First-principles data

Task: estimate the r2SCAN+rVV10 result for ferroelectric orthorhombic (Pca2_1) Hf₀.₅Zr₀.₅O₂(111) sandwiched between short-circuited Mo(111) electrodes (film: 6 cation layers, ordered alloy, single domain, electrodes: BCC Mo strained to film, interfaces: abrupt, polarization reference: cubic fluorite) (remark: not checked against measurements; the electrode is strained by up to 7.2%).
Answer: polarization along the film normal for the mid-film structure at zero electric field, with respect to cubic fluorite 36.4 μC cm⁻², displacement field D in the middle of the film 37.4 μC cm⁻² and out-of-plane strain at the film center relative to bulk with the same in-plane lattice parameters -0.1 %

Task: estimate the r2SCAN+rVV10 result for a shorted capacitor of tetragonal (P4mm) BaTiO3 (001) between SrO-ended SrRuO3(001) electrodes (17 cation planes thick, ending in TiO2, cubic perovskite SrRuO3 strained to fit the film, abrupt single-domain model, with Zr in place of all the outermost cations at its top interface, polarized away from the top interface) (remark: not checked against measurements; a band edge is near the Fermi level in r2SCAN+rVV10, so carriers may spill into the film).
Answer: zero-field out-of-plane polarisation of the structure at the centre of the film 26.6 μC cm⁻² and displacement field D in the middle of the film 25.6 μC cm⁻²

Task: estimate the r2SCAN+rVV10 result for a short-circuited Ru(0001)/Hf₀.₅Zr₀.₅O₂(111)/Ru(0001) capacitor with a polar Pca2_1 film (abrupt monodomain MFM stack, ordered alloy of 6 cation layers, hcp Ru strained to the ferroelectric, 1/2 additional O per terminal cation at the top electrode, P taken relative to cubic fluorite and pointing away from that electrode) (remark: not checked against measurements).
Answer: polarization along the film normal for the mid-film structure at zero electric field, with respect to cubic fluorite 28.8 μC cm⁻², displacement field D in the middle of the film 27.9 μC cm⁻², out-of-plane strain at the film center relative to bulk with the same in-plane lattice parameters 0.0 % and average out-of-plane polar off-centering of cations relative to anions in the bulk 0.17 Å